Compound; Space group; System; Method; Remark; Result
SiGe (F-43m) with N on 1.56% of the Ge sites (3.7×10²⁰ cm⁻³); -; ordered alloy, periodic array of neutral dopants, at the undoped r2SCAN lattice, site symmetry 3m; DFT (r2SCAN); not checked against measurements; "average linear lattice expansion if the cell were free to relax -0.238 %; relative change in lattice parameter per unit dopant concentration -6.49 Å3; computed band gap change due to dopant-induced lattice strain alone -0.011 eV"
4H-silicon carbide; P6_3mc; oxygen–carbon defect pair (O_i–C_i), 4H polytype, charge -1, spin 1/2, about Cs symmetry, nucleus: Si with 4 C at 1.82 to 1.93 Å and 1 O at 1.93 Å, 1.82 Å from the atom with the most spin; DD-PBE0 on HSE06 geometries; -; ∫(ρ↑ − ρ↓) dV over the atom's Voronoi cell 0.025 electrons
the gas-phase dissociation HfMe(NMe2) → HfMe + NMe2; -; -; r2SCAN-D4//ωB97X-D3(BJ); "not checked against measurements; the spin-orbit correction may lower a closed shell slightly too much"; bond cleavage energy at 0 K 3.90 eV
diffusion of the Si vacancy along the (211) twin boundary in C11b MoSi2; -; -; RPBE; not checked against measurements; "migration activation energy E_a,m parallel to [1-20] 0.79 eV; migration activation energy E_a,m parallel to [21-5] 0.79 eV; excess migration barrier over bulk for the easiest direction 0.26 eV; migration barrier in the easiest direction minus the bulk's, plus the segregation energy -0.91 eV"